Computed values

sinoite (disilicon dinitride oxide), H-O pair (H(i)–O(N)), charge +1, spin 1/2, about C1 symmetry, nucleus: O with 2 Si at 1.62 to 1.63 Å, 2.81 Å from the atom with the most spin; PBEsol on HSE06 geometries (remark: this charge is never the stable one); ¹⁷O A_iso: -0.18 MHz; ¹⁷O anisotropic HFCC A_aniso (A∥ = A_iso + 2A_aniso): -1.03 MHz; ¹⁷O quadrupole coupling constant: -5.06 MHz; spin density integrated over the atom's Voronoi cell: 0.006 electrons
3-layer stack of MoSi2N4 in AbBcBbA BcCaCcB AbBcBbA stacking, atomic planes listed from the bottom, A/B/C for anions and a/b/c for cations; DFT (LDA) (remark: not checked against measurements); separation of the closest atomic planes of layers 1 and 2 (numbered bottom to top): 2.997 Å; separation of the closest atomic planes of layers 2 and 3 (numbered bottom to top): 2.997 Å
OH-terminated α-quartz SiO2(0001) with 9.7 OH nm⁻² as geminal silanols, surface O atom (bonded to H and Si, and to B of the adsorbate; donating an H bond to O; level with the adsorbate-free surface's top heavy atom) beside intact adsorbed BCl3, adsorbate coverage of 0.70 per nm²; PBEsol ΔSCF on r2SCAN+rVV10 geometries (remark: its lab check passed, but had no case like this); binding energy E_b of the oxygen 1s level with respect to the vacuum level of the surface without adsorbates (calibrated to one measured line): 539.67 eV; O 1s BE shift from the substrate signal: 1.69 eV
gas-phase ion-pair dissociation e⁻ + LaCl2 → LaCl⁺ + Cl⁻ + e⁻; CCSD(T)//ωB97X-D3(BJ) (remark: not checked against measurements); thermodynamic energy threshold E_thr at 0 K: 7.33 eV
wurtzite Al0.75Sc0.25N with Mg on 8.33% of the cation sites and Ti on 8.33% of the cation sites, stress-free, one quasi-random Al28Sc12Ti4Mg4N48 cell; r2SCAN+rVV10; average Born dynamical charge of Mg transverse to the c axis: 1.89 e; mean Z*_33 of Mg (3 ∥ c): 2.06 e; average Born dynamical charge of N transverse to the c axis: -2.75 e; mean Z*_33 of N (3 ∥ c): -2.95 e
amorphous mixed oxide of indium, gallium and zinc in the atomic proportions 1:3:6, Zn atom (bonded to 3 O and 1 H; to 4 O without the defect; 1.69 Å from the defect) at interstitial H (charge -1; as H on metal; nearest metals Zn at 1.6 Å, Zn at 1.7 Å, Ga at 2.3 Å, Zn at 2.9 Å and Zn at 3.0 Å); DFT-r2SCAN (remark: not checked against measurements; a learned potential made the glass; usually not the lowest form at this charge; without the cell's charged background, about 0.2 eV higher per unit of positive charge; with the core hole its sign may differ); Zn 1s binding energy shift without final-state effects, relative to the Zn average in the defect-free film: 0.15 eV; initial-state ΔBE(Zn 1s) vs. the same atom without the defect: 0.26 eV
one Ru atom on free-standing monolayer 1H-MoS2 with O in place of one S of the upper face; r2SCAN+rVV10 (remark: this method missed its lab check); E_bind at the most favourable binding site, free-atom reference, positive when bound: 2.87 eV; saddle-point energy for permeation relative to the free atom: 0.31 eV; ΔE at the most stable site vs. bulk Ru: 3.80 eV; formation energy of the pass-through transition state, referenced to bulk Ru: 6.98 eV; most favourable site energy, adatom on the perfect sheet taken as zero: -0.02 eV; relative energy of the pass-through transition state (zero: adatom on pristine sheet): 3.16 eV
hydroxyl-covered (0001) face of alpha-Al2O3 bearing 15.3 bridged OH groups per square nanometre, Mo atom (bonded to 6 F, and to O of the surface) of intact adsorbed MoF6, adsorbate coverage of 0.73 per nm²; r2SCAN+rVV10 (remark: a bond of the surface opens); shortest Mo–F bond length: 1.83 Å; max. Mo-F bond distance: 1.93 Å; adsorbate–surface Mo–O bond length: 1.95 Å; vertical offset Δz from the highest non-H atom of the pre-adsorption surface: 2.4 Å
PtAl2 (platinum dialuminide) (Fm-3m), Cl trapped at a vacancy of Al, chlorine with 4 Pt and 6 Al in its coordination shell; DFT-r2SCAN; d_min(Cl-Pt): 2.66 Å; d_min(Cl-Al): 3.04 Å; Cl offset from the closest perfect-lattice Al position (a vacancy): 0.00 Å
a shorted capacitor of polar (Pca21) Hf0.5Zr0.5O2 (111) between Ru(0001) electrodes, 6 cation planes thick, ordered alloy, hcp Ru strained to fit the film, abrupt single-domain model, polarization counted from cubic fluorite, with 1/2 H added for each outermost cation at its top interface, polarized toward the top interface, at the interface that the polarization points away from; r2SCAN+rVV10 (remark: not checked against measurements); areal density of O(film)–Ru(electrode) contacts: 11.0 per nm²; shortest O(film)–Ru(electrode) distance: 1.98 Å; mean contact distance between the film's oxygen and the electrode's ruthenium atoms: 2.18 Å; areal density of Zr(film)–Ru(electrode) contacts: 17.7 per nm²; shortest Zr(film)–Ru(electrode) distance: 2.95 Å; mean contact distance between the film's zirconium and the electrode's ruthenium atoms: 3.44 Å
single Ga atom adsorbed on clean GaN(10-10); transition-state theory on HSE06//r2SCAN+rVV10 with r2SCAN+rVV10's prefactor (remark: the same calculation in r2SCAN+rVV10 missed its lab check on barriers); hop frequency per pathway in the second easiest direction at 25 °C: 2.8e-07 s⁻¹; hop frequency per pathway in the second easiest direction at 100 °C: 0.0020 s⁻¹; hop frequency per pathway in the second easiest direction at 250 °C: 47 s⁻¹; hop frequency per pathway in the second easiest direction at 400 °C: 13000 s⁻¹
clean (110) surface of W, reaction Hf(NMe2)4 → Hf(NMe2)3* + NMe2* (dissociative adsorption), surface cell area 1.13 nm²; r2SCAN+rVV10 (remark: this method missed its lab check on barriers); ΔE‡ (from the adsorbed state): 0.44 eV; apparent activation energy (TS relative to the separated reactants): -3.57 eV; reverse reaction barrier: 0.02 eV